When Ag$_{2}$Pt$_{15}$La$_{2}$ (space group R$\bar{3}$m, No. 166) is calculated with r2SCAN, the C$_{abs}$/V of a small sphere in water (400–700 nm) is 14 μm²/μm³ and the C$_{abs}$/V of a small sphere in water (700–1350 nm) is 4.3 μm²/μm³.
We ran r2SCAN on TiRu4Si3 (space group Pmmm) and found that its C$_{abs}$/V of a small sphere in water (400–700 nm) is 6.7 μm²/μm³ and its C$_{abs}$/V of a small sphere in water (700–1350 nm) is 3.1 μm²/μm³.
We ran r2SCAN on Ag$_{2}$Ni$_{4}$Si$_{7}$ (space group C2/m, No. 12) and found that its C$_{abs}$/V of a small sphere in water (400–700 nm) is 13 μm²/μm³ and its C$_{abs}$/V of a small sphere in water (700–1350 nm) is 5.2 μm²/μm³.
When Rh$_{2}$MgSb (space group Fm$\bar{3}$m, No. 225) is calculated with r2SCAN, the C$_{abs}$/V of a small sphere in water (400–700 nm) is 16 μm²/μm³ and the C$_{abs}$/V of a small sphere in water (700–1350 nm) is 9.2 μm²/μm³.
When InTiRu$_{2}$ (space group P4/mmm, No. 123) is calculated with r2SCAN, the C$_{abs}$/V of a small sphere in water (400–700 nm) is 8.2 μm²/μm³ and the C$_{abs}$/V of a small sphere in water (700–1350 nm) is 5.2 μm²/μm³.
We ran r2SCAN+U on RbCr3F9 (space group P6/mmm) and found that its C$_{abs}$/V of a small sphere in water (400–700 nm) is 1.0 μm²/μm³ and its C$_{abs}$/V of a small sphere in water (700–1350 nm) is 23 μm²/μm³.
When Sc8GeAs3Se4 (space group R-3m) is calculated with r2SCAN, the C$_{abs}$/V of a small sphere in water (400–700 nm) is 14 μm²/μm³ and the C$_{abs}$/V of a small sphere in water (700–1350 nm) is 12 μm²/μm³.
When V12Rh3Ir (space group Pmmm) is calculated with r2SCAN, the C$_{abs}$/V of a small sphere in water (400–700 nm) is 10 μm²/μm³ and the C$_{abs}$/V of a small sphere in water (700–1350 nm) is 2.5 μm²/μm³.
We ran r2SCAN on IrDyGe (space group Pnma, No. 62) and found that its C$_{abs}$/V of a small sphere in water (400–700 nm) is 13 μm²/μm³ and its C$_{abs}$/V of a small sphere in water (700–1350 nm) is 5.5 μm²/μm³.
We ran r2SCAN on Au8In2Al (space group Immm) and found that its C$_{abs}$/V of a small sphere in water (400–700 nm) is 17 μm²/μm³ and its C$_{abs}$/V of a small sphere in water (700–1350 nm) is 3.4 μm²/μm³.
We ran r2SCAN on Mg2HfRh4Sn (space group P4/mmm) and found that its C$_{abs}$/V of a small sphere in water (400–700 nm) is 15 μm²/μm³ and its C$_{abs}$/V of a small sphere in water (700–1350 nm) is 5.4 μm²/μm³.
We ran r2SCAN on RhRu$_{3}$ (space group Pmm2, No. 25) and found that its C$_{abs}$/V of a small sphere in water (400–700 nm) is 5.5 μm²/μm³ and its C$_{abs}$/V of a small sphere in water (700–1350 nm) is 2.5 μm²/μm³.
When AuPd$_{5}$Sb (space group P4/mmm, No. 123) is calculated with r2SCAN, the C$_{abs}$/V of a small sphere in water (400–700 nm) is 19 μm²/μm³ and the C$_{abs}$/V of a small sphere in water (700–1350 nm) is 5.5 μm²/μm³.
We ran r2SCAN+rVV10 on SnPd$_{2}$BaSe$_{4}$ (space group I$\bar{4}$2m, No. 121) and found that its C$_{abs}$/V of a small sphere in water (400–700 nm) is 16 μm²/μm³ and its C$_{abs}$/V of a small sphere in water (700–1350 nm) is 8.1 μm²/μm³.
When ZnRhZr (space group P$\bar{6}$2m, No. 189) is calculated with r2SCAN, the C$_{abs}$/V of a small sphere in water (400–700 nm) is 12 μm²/μm³ and the C$_{abs}$/V of a small sphere in water (700–1350 nm) is 5.9 μm²/μm³.
We ran r2SCAN on Mo$_{5}$Ta$_{4}$Hf (space group P4/mmm, No. 123) and found that its C$_{abs}$/V of a small sphere in water (400–700 nm) is 14 μm²/μm³ and its C$_{abs}$/V of a small sphere in water (700–1350 nm) is 4.0 μm²/μm³.
We ran r2SCAN on Sn$_{5}$Ir$_{6}$B$_{2}$ (space group P$\bar{6}$2m, No. 189) and found that its C$_{abs}$/V of a small sphere in water (400–700 nm) is 12 μm²/μm³ and its C$_{abs}$/V of a small sphere in water (700–1350 nm) is 6.0 μm²/μm³.
When ZnPdNiLa (space group R3m, No. 160) is calculated with r2SCAN, the C$_{abs}$/V of a small sphere in water (400–700 nm) is 19 μm²/μm³ and the C$_{abs}$/V of a small sphere in water (700–1350 nm) is 5.6 μm²/μm³.
We ran r2SCAN on Mg2Pd3Zn (space group Cmmm) and found that its C$_{abs}$/V of a small sphere in water (400–700 nm) is 28 μm²/μm³ and its C$_{abs}$/V of a small sphere in water (700–1350 nm) is 4.2 μm²/μm³.
When Ba3Pd2Ga4 (space group P-6m2) is calculated with r2SCAN, the C$_{abs}$/V of a small sphere in water (400–700 nm) is 22 μm²/μm³ and the C$_{abs}$/V of a small sphere in water (700–1350 nm) is 6.0 μm²/μm³.
When GaRh$_{4}$Sr$_{2}$Ge$_{3}$ (space group P$\bar{4}$m2, No. 115) is calculated with r2SCAN, the C$_{abs}$/V of a small sphere in water (400–700 nm) is 24 μm²/μm³ and the C$_{abs}$/V of a small sphere in water (700–1350 nm) is 5.3 μm²/μm³.
We ran r2SCAN+rVV10 on Na$_{2}$TeCl$_{5}$ (space group Cmcm, No. 63) and found that its C$_{abs}$/V of a small sphere in water (400–700 nm) is 19 μm²/μm³ and its C$_{abs}$/V of a small sphere in water (700–1350 nm) is 5.8 μm²/μm³.
We ran r2SCAN on HfTa4Mn5 (space group P4/mmm) and found that its C$_{abs}$/V of a small sphere in water (400–700 nm) is 6.9 μm²/μm³ and its C$_{abs}$/V of a small sphere in water (700–1350 nm) is 2.9 μm²/μm³.
When Fe5Pt4 (space group I4/mmm) is calculated with r2SCAN, the C$_{abs}$/V of a small sphere in water (400–700 nm) is 12 μm²/μm³ and the C$_{abs}$/V of a small sphere in water (700–1350 nm) is 4.7 μm²/μm³.
We ran r2SCAN on SnGaHf (space group Cmcm, No. 63) and found that its C$_{abs}$/V of a small sphere in water (400–700 nm) is 11 μm²/μm³ and its C$_{abs}$/V of a small sphere in water (700–1350 nm) is 4.6 μm²/μm³.
We ran r2SCAN on PtRuTa$_{2}$ (space group I4/mmm, No. 139) and found that its C$_{abs}$/V of a small sphere in water (400–700 nm) is 9.9 μm²/μm³ and its C$_{abs}$/V of a small sphere in water (700–1350 nm) is 6.2 μm²/μm³.
When double perovskite BaPrMn2O6 is calculated with r2SCAN+U, the C$_{abs}$/V of a small sphere in water (400–700 nm) is 14 μm²/μm³ and the C$_{abs}$/V of a small sphere in water (700–1350 nm) is 23 μm²/μm³.
We ran r2SCAN on Ni$_{2}$ScSi (space group P6$_{3}$/mmc, No. 194) and found that its C$_{abs}$/V of a small sphere in water (400–700 nm) is 18 μm²/μm³ and its C$_{abs}$/V of a small sphere in water (700–1350 nm) is 7.1 μm²/μm³.
We ran r2SCAN on TiLaAs$_{2}$ (space group R$\bar{3}$m, No. 166) and found that its C$_{abs}$/V of a small sphere in water (400–700 nm) is 13 μm²/μm³ and its C$_{abs}$/V of a small sphere in water (700–1350 nm) is 7.1 μm²/μm³.
We ran r2SCAN on GaCoV$_{6}$ (space group Pm$\bar{3}$, No. 200) and found that its C$_{abs}$/V of a small sphere in water (400–700 nm) is 11 μm²/μm³ and its C$_{abs}$/V of a small sphere in water (700–1350 nm) is 2.7 μm²/μm³.
When Al$_{8}$ZnNi$_{6}$ (space group R$\bar{3}$, No. 148) is calculated with r2SCAN, the C$_{abs}$/V of a small sphere in water (400–700 nm) is 18 μm²/μm³ and the C$_{abs}$/V of a small sphere in water (700–1350 nm) is 8.1 μm²/μm³.
When Al$_{3}$ZnLa$_{12}$ (space group P4/mmm, No. 123) is calculated with r2SCAN, the C$_{abs}$/V of a small sphere in water (400–700 nm) is 14 μm²/μm³ and the C$_{abs}$/V of a small sphere in water (700–1350 nm) is 3.6 μm²/μm³.